## MgTi3Ta2C6 (C2/m)
r2SCAN results
volumetric mass density: 7.81 g/cm^3
energy relative to competing phases: 123 meV atom⁻¹
E_coh per atom: 7.10 eV/atom
Fermi-level density of states: 0.14 per eV per atom

## CsGaF3 (Fm-3m)
r2SCAN+rVV10 results
B_0: 47 GPa